{"compound": "P-3m1 PtSe2(0001) on I4/mmm Gd2BiO2(001)", "method": "r²SCAN+rVV10", "separation work [J m-2]": 2.24, "shortest distance across the interface [Å]": 2.88, "contact potential difference [eV]": 1.03}
{"compound": "cubic Al (110)/monoclinic V2Se9 (110)", "method": "r²SCAN+rVV10", "remark": "this method failed a lab check: work of separation", "separation work [J m-2]": 1.10}
{"compound": "orthorhombic BaH2 (001)/tetragonal Ga2Te5 (100), lattice match 2", "method": "r²SCAN+rVV10", "separation work [J m-2]": 0.284, "shortest distance across the interface [Å]": 3.08, "interface dipole [eV]": -0.847}
{"compound": "trigonal ZrTe2 (0001)/cubic TbAs (100)", "method": "r²SCAN+rVV10", "separation work [J m-2]": 0.489, "shortest distance across the interface [Å]": 3.30, "contact potential difference [eV]": 1.08}
{"compound": "tetragonal BaNb4O6 (001)/cubic GaAs (110)", "method": "r²SCAN+rVV10", "remark": "this method failed a lab check: work of separation", "separation work [J m-2]": 0.771}
{"compound": "hexagonal Ti3Al (0001)/cubic Ti3AlC (111)", "method": "r²SCAN+rVV10", "separation work [J m-2]": 5.65, "shortest distance across the interface [Å]": 2.10, "contact potential difference [eV]": -1.17}
{"compound": "hexagonal InGaO3 (11-20)/orthorhombic FeSe2 (101)", "method": "r²SCAN+rVV10", "separation work [J m-2]": 0.789, "shortest distance across the interface [Å]": 2.41, "interface dipole [eV]": 0.203}
{"compound": "I-42m Cu2CdSnS4(001) on F-43m AlP(110), fit 2", "method": "r²SCAN+rVV10", "separation work [J m-2]": 0.635, "shortest distance across the interface [Å]": 2.12, "interface dipole [eV]": -0.00806}
{"compound": "Pnma Ca2SiO4(100) on Pnnm CaCl2(010)", "method": "r²SCAN+rVV10", "separation work [J m-2]": 1.02, "shortest distance across the interface [Å]": 2.26, "interface dipole [eV]": -2.43}
{"compound": "Fm-3m Li2Te(111) on Pm-3m BaSnO3(110)", "method": "r²SCAN+rVV10", "separation work [J m-2]": 0.812, "shortest distance across the interface [Å]": 1.83, "interface dipole [eV]": -0.0253}
{"compound": "hexagonal Ta3AlC2 (0001)/tetragonal InGaAs2 (100) [zincblende (110)]", "method": "r²SCAN+rVV10", "remark": "this method failed a lab check: work of separation", "separation work [J m-2]": 2.82}
{"compound": "P63/mmc Sc2O2S(0001) on P42/mnm SnO2(110)", "method": "r²SCAN+rVV10", "separation work [J m-2]": 0.860, "shortest distance across the interface [Å]": 2.18, "interface dipole [eV]": -0.443}
{"compound": "cubic Tl2PtCl6 (111)/hexagonal WSe2 (0001)", "method": "r²SCAN+rVV10", "separation work [J m-2]": 0.360, "shortest distance across the interface [Å]": 3.66, "interface dipole [eV]": 0.255}
{"compound": "F-43m ZnS(110) on C2/c Nb2O5(100)", "method": "r²SCAN+rVV10", "separation work [J m-2]": 0.447, "shortest distance across the interface [Å]": 1.99, "interface dipole [eV]": 0.209}
{"compound": "cubic SrO (100)/cubic KF (100)", "method": "r²SCAN+rVV10", "separation work [J m-2]": 0.925, "shortest distance across the interface [Å]": 2.59, "interface dipole [eV]": 0.852}
{"compound": "I4/mmm HfH2(101) on Pm-3m ScPt3(100)", "method": "r²SCAN+rVV10", "separation work [J m-2]": 4.00, "shortest distance across the interface [Å]": 2.50, "contact potential difference [eV]": -1.49}